Calculated properties

crystal	system	theory	remark	¹¹⁵In hyperfine A-tensor eigenvalue with the smallest absolute value [MHz]	principal ¹¹⁵In hyperfine coupling constant of intermediate magnitude [MHz]	¹¹⁵In hyperfine A-tensor eigenvalue with the largest absolute value [MHz]
bixbyite indium oxide	substitutional Zn on the In site, charge 0, spin 1/2, on the In site with 6 O at a mean 2.19 Å, about C2 symmetry, nucleus: In with 6 O at 2.17 to 2.22 Å, 4.69 Å from the atom with the most spin, mean of 2 alike	HSE06	a lower, rearranged state exists; the isotropic part lacks core polarization	-10.3	-11.0	-11.1